Simulation summary

[r²SCAN] amorphous form of InGaZnO4, 96 O atoms, quenched structure 4, no defects (remark: not checked against measurements; a learned potential made the glass): mean O 1s core-level binding-energy shift in the initial-state approximation for the 8 sites coordinated by 2 Ga and 1 Zn, referenced to the mean of all O sites = 0.09 eV, mean O 1s core-level binding-energy shift in the initial-state approximation for the 3 sites coordinated by 2 Ga and 2 Zn, referenced to the mean of all O sites = 0.64 eV, mean O 1s core-level binding-energy shift in the initial-state approximation for the 5 sites coordinated by 1 Ga and 2 Zn, referenced to the mean of all O sites = 0.11 eV, mean O 1s core-level binding-energy shift in the initial-state approximation for the 3 sites coordinated by 1 Ga and 3 Zn, referenced to the mean of all O sites = 0.18 eV, mean O 1s core-level binding-energy shift in the initial-state approximation for the 10 sites coordinated by 2 In and 1 Ga, referenced to the mean of all O sites = -0.30 eV, average initial-state O 1s binding energy shift of the 7 atoms coordinated by 2 In, 1 Ga and 1 Zn relative to the overall O average = 0.08 eV